Task: estimate the r2SCAN result for the VPt4Pd2(110) surface (C2/m, no. 12) (film thickness 10.5 Å).
Answer: mean distance to the nearest neighbour 2.567 Å, distance between the film's outermost nuclei 9.598 Å and shortest distance between two atoms 2.399 Å

Task: estimate the r2SCAN result for the PdAu2Zn6(001) surface (C2/m, no. 12) (film thickness 7.8 Å).
Answer: mean distance to the nearest neighbour 2.579 Å, distance between the film's outermost nuclei 6.219 Å and shortest distance between two atoms 2.521 Å

Q: What does HSE06 give for the Li2NbO3(010) surface (C2/m, no. 12) (film thickness 4.4 Å)?
A: The mean distance to the nearest neighbour is 1.920 Å, the distance between the film's outermost nuclei is 3.203 Å and the shortest distance between two atoms is 1.855 Å.

Q: What does HSE06 give for the GaAl4As5(100) surface (I-4m2, no. 119) (film thickness 8.0 Å)?
A: The mean distance to the nearest neighbour is 2.434 Å, the distance between the film's outermost nuclei is 6.548 Å and the shortest distance between two atoms is 2.422 Å.

Q: What does PBEsol give for the CoPt4Ni(110) surface (P4/mmm, no. 123) (film thickness 7.7 Å)?
A: The mean distance to the nearest neighbour is 2.534 Å, the distance between the film's outermost nuclei is 5.669 Å and the shortest distance between two atoms is 2.501 Å.

Task: estimate the PBEsol result for a (110)-oriented film of IrNiCuAl (thickness ~8 Å, Co replacing the outermost Al atoms).
Answer: mean distance to the nearest neighbour 2.447 Å, height between the outermost atoms 6.689 Å and distance from a replaced site to the nearest atom of the rest of the film 2.363 Å

Task: estimate the r2SCAN result for the (100) surface of ScZr2Co (Pnma) (12.3 Å film).
Answer: mean distance to the nearest neighbour 2.490 Å, distance between the film's outermost nuclei 11.21 Å and shortest distance between two atoms 2.368 Å

Task: estimate the r2SCAN result for the ScCuIn(11-20) surface (P63/mmc, no. 194) (film thickness 4.5 Å).
Answer: mean distance to the nearest neighbour 2.726 Å, distance between the film's outermost nuclei 2.835 Å and shortest distance between two atoms 2.713 Å

Q: What does r2SCAN give for the (11-20) surface of CoPtGe4 (R-3m) (8.1 Å film)?
A: The mean distance to the nearest neighbour is 2.415 Å, the distance between the film's outermost nuclei is 6.336 Å and the shortest distance between two atoms is 2.344 Å.

Q: What does HSE06 give for the Tl5Cl3Br2(010) surface (C2/m, no. 12) (film thickness 8.8 Å)?
A: The mean distance to the nearest neighbour is 3.016 Å, the distance between the film's outermost nuclei is 7.212 Å and the shortest distance between two atoms is 2.895 Å.

Task: estimate the PBEsol result for the BiSO3F(010) surface (P21/m, no. 11) (film thickness 10.6 Å).
Answer: mean distance to the nearest neighbour 1.773 Å, distance between the film's outermost nuclei 9.473 Å and shortest distance between two atoms 1.507 Å

Q: What does PBEsol give for a (110)-oriented film of Ir2CoGe4 (~10 Å thick, indexed on the ordered crystal's axes, outermost Ge replaced by Al)?
A: The mean distance to the nearest neighbour is 2.342 Å, the height between the outermost atoms is 8.351 Å and the distance from a replaced site to the nearest atom of the rest of the film is 2.351 Å.

Q: What does r2SCAN give for the Y2ZnAl(110) surface (Fm-3m, no. 225) (film thickness 10.0 Å)?
A: The mean distance to the nearest neighbour is 3.066 Å, the distance between the film's outermost nuclei is 7.734 Å and the shortest distance between two atoms is 3.035 Å.

Q: What does PBEsol give for the (11-20) surface of Eu2O2S (P-3m1) (5.8 Å film)?
A: The mean distance to the nearest neighbour is 2.343 Å, the distance between the film's outermost nuclei is 4.011 Å and the shortest distance between two atoms is 2.192 Å.

Q: What does HSE06 give for the LiAgSO4(100) surface (I-4, no. 82) (film thickness 7.6 Å)?
A: The mean distance to the nearest neighbour is 1.649 Å, the distance between the film's outermost nuclei is 7.136 Å and the shortest distance between two atoms is 1.454 Å.

Q: What does PBEsol give for the BaMnRuP2(100) surface (I-4m2, no. 119) (film thickness 5.8 Å)?
A: The mean distance to the nearest neighbour is 2.452 Å, the distance between the film's outermost nuclei is 4.052 Å and the shortest distance between two atoms is 2.218 Å.

Q: What does r2SCAN give for the LaRh2SbAs(100) surface (P4/nmm, no. 129) (film thickness 6.6 Å)?
A: The mean distance to the nearest neighbour is 2.616 Å, the distance between the film's outermost nuclei is 4.873 Å and the shortest distance between two atoms is 2.349 Å.

Task: estimate the r2SCAN result for the (101) surface of Ti5Se4 (I4/m) (9.7 Å film).
Answer: mean distance to the nearest neighbour 2.526 Å, distance between the film's outermost nuclei 8.481 Å and shortest distance between two atoms 2.426 Å

Task: estimate the HSE06 result for the (010) surface of ScTaO4 (Pmn21) (12.6 Å film).
Answer: mean distance to the nearest neighbour 1.883 Å, distance between the film's outermost nuclei 11.61 Å and shortest distance between two atoms 1.717 Å

Task: estimate the r2SCAN result for the InGa4As2Sb3(100) surface (I-4m2, no. 119) (film thickness 6.4 Å).
Answer: mean distance to the nearest neighbour 2.566 Å, distance between the film's outermost nuclei 5.060 Å and shortest distance between two atoms 2.449 Å

Q: What does PBEsol give for the ScAgSnS3(010) surface (Cmcm, no. 63) (film thickness 13.7 Å)?
A: The mean distance to the nearest neighbour is 2.483 Å, the distance between the film's outermost nuclei is 11.53 Å and the shortest distance between two atoms is 2.362 Å.

Q: What does r2SCAN give for the Y5Bi4Te(100) surface (I4/m, no. 87) (film thickness 9.8 Å)?
A: The mean distance to the nearest neighbour is 3.058 Å, the distance between the film's outermost nuclei is 9.367 Å and the shortest distance between two atoms is 2.977 Å.

Task: estimate the r2SCAN result for the In3Ga2PSb4(100) surface (Imm2, no. 44) (film thickness 8.8 Å).
Answer: mean distance to the nearest neighbour 2.648 Å, distance between the film's outermost nuclei 8.172 Å and shortest distance between two atoms 2.336 Å

Task: estimate the r2SCAN result for the (001) surface of NbGe (P213) (12.7 Å film).
Answer: mean distance to the nearest neighbour 2.639 Å, distance between the film's outermost nuclei 11.12 Å and shortest distance between two atoms 2.614 Å

Task: estimate the r2SCAN result for the V4Pd(010) surface (Fmmm, no. 69) (film thickness 4.2 Å).
Answer: mean distance to the nearest neighbour 2.482 Å, distance between the film's outermost nuclei 2.188 Å and shortest distance between two atoms 2.397 Å

Q: What does r2SCAN give for the HfPtGe(001) surface (Pnma, no. 62) (film thickness 11.5 Å)?
A: The mean distance to the nearest neighbour is 2.607 Å, the distance between the film's outermost nuclei is 10.15 Å and the shortest distance between two atoms is 2.502 Å.

Q: What does r2SCAN give for the L12 TaIr3(311) surface (Pm-3m, no. 221) (film thickness 3.5 Å)?
A: The mean distance to the nearest neighbour is 2.559 Å, the distance between the film's outermost nuclei is 2.168 Å and the shortest distance between two atoms is 2.496 Å.

Task: estimate the PBEsol result for the (001) surface of Sr3GeO (Pnma) (10.6 Å film).
Answer: mean distance to the nearest neighbour 2.616 Å, distance between the film's outermost nuclei 9.636 Å and shortest distance between two atoms 2.414 Å

Q: What does HSE06 give for the barium silicofluoride(11-20) surface (R-3m, no. 166) (film thickness 7.2 Å)?
A: The mean distance to the nearest neighbour is 1.826 Å, the distance between the film's outermost nuclei is 6.038 Å and the shortest distance between two atoms is 1.657 Å.

Q: What does PBEsol give for the RbAgGaF6(100) surface (C2, no. 5) (film thickness 8.6 Å)?
A: The mean distance to the nearest neighbour is 1.986 Å, the distance between the film's outermost nuclei is 7.614 Å and the shortest distance between two atoms is 1.786 Å.

Task: estimate the r2SCAN+D3(BJ) result for a 2D form of YInSe3 (P3m1, no. 156) (3 layers thick).
Answer: mean distance to the nearest neighbour 2.640 Å, height between the outermost atoms 26.30 Å and mean spacing of the layers 9.779 Å

Q: What does PBEsol give for the LaCo2As2(101) surface (I4/mmm, no. 139) (film thickness 7.5 Å)?
A: The mean distance to the nearest neighbour is 2.404 Å, the distance between the film's outermost nuclei is 6.437 Å and the shortest distance between two atoms is 2.223 Å.